Computed values

Compound, Theory, Remark, Result
hexagonal PtSb(10-10) deposited on orthorhombic WTe₂(001), r²SCAN+rVV10, -, work of separation 0.34 J/m²; shortest distance across 3.32 Å; contact potential -0.03 eV
cubic GeTe(110) deposited on monoclinic MgV₂O₆(001), r²SCAN+rVV10, -, work of separation 0.27 J/m²; shortest distance across 2.65 Å; interface dipole -0.35 eV
P4/nmm ZrSiSe(001) on Pnma SrCO3(101), r²SCAN+rVV10, this method failed a lab check: work of separation, work of separation 0.27 J/m²
tetragonal K₂MgH₄(001) deposited on monoclinic SrGa₄O₇(110), r²SCAN+rVV10, -, work of separation 1.09 J/m²; shortest distance across 1.60 Å; interface dipole -1.97 eV
orthorhombic GeF₂(011) deposited on tetragonal ThOSe(001), r²SCAN+rVV10, -, work of separation 0.38 J/m²; shortest distance across 2.28 Å; interface dipole -0.44 eV
Pd(111) deposited on Mo₂N(001), r²SCAN+rVV10, this method failed its lab check, work of separation 3.64 J/m²; work of adhesion (at most twice the metal's surface energy) 3.64 J/m²
cubic ThO₂(111) deposited on cubic Rb₂Te(111), r²SCAN+rVV10, -, work of separation 0.24 J/m²; shortest distance across 2.86 Å; interface dipole 1.01 eV
P63/mmc Cr2AlC(0001) on I-42d CuBSe2(110), r²SCAN+rVV10, this method failed a lab check: work of separation, work of separation 2.79 J/m²
rhombohedral Ge₄As₂Te₇(0001) deposited on cubic PbTe(111), r²SCAN+rVV10, -, work of separation 0.28 J/m²; shortest distance across 3.27 Å; interface dipole 0.05 eV
tetragonal In(101) deposited on cubic CaS(100), r²SCAN+rVV10, this method failed a lab check: work of separation, work of separation 0.50 J/m²
cubic TiTc(111) deposited on monoclinic As₂Te₃(001), r²SCAN+rVV10, this method failed a lab check: work of separation, work of separation 3.55 J/m²
tetragonal TiAlN₂(001) [rock salt (100)] deposited on orthorhombic Ag₃AsS₄(010), r²SCAN+rVV10, this method failed a lab check: work of separation, work of separation 1.72 J/m²